Q: What does PET-OMAD-S (machine-learned potential) give for Ti2PtAgAl2 intermetallic (space group P-6m2, no. 187)?
A: The C44 is 32.50 GPa, the Poisson's ratio from the Hill-averaged bulk and shear moduli is 0.342, the polycrystalline longitudinal elastic wave velocity vl is 5.021 km/s, the aggregate shear-wave velocity VS is 2.459 km/s and the Debye temperature derived from elastic moduli is 330.2 K.

Q: What does MACE-MPA-0+D3(BJ) (machine-learned potential) give for CsCoO2 (space group P4/nmm) (remark: not the ground state)?
A: The C44 is 15.84 GPa and the Poisson's ratio from the Hill-averaged bulk and shear moduli is 0.371.

Q: What does PET-MAD-S 1.6 (machine-learned potential) give for Hf2NbCN (space group R3m, no. 160)?
A: The C44 is 79.77 GPa, the Poisson's ratio from the Hill-averaged bulk and shear moduli is 0.287, the polycrystalline longitudinal elastic wave velocity vl is 5.282 km/s, the aggregate shear-wave velocity VS is 2.889 km/s and the Debye temperature derived from elastic moduli is 401.1 K.

Q: What does DFT-PBEsol give for InAl4P2Sb3 (space group R3m, no. 160)?
A: The C44 is 26.02 GPa, the Poisson's ratio from the Hill-averaged bulk and shear moduli is 0.287, the calculated Vickers hardness (empirical relation) is 4.356 GPa, the polycrystalline longitudinal elastic wave velocity vl is 4.867 km/s, the aggregate shear-wave velocity VS is 2.658 km/s and the Debye temperature derived from elastic moduli is 296.3 K.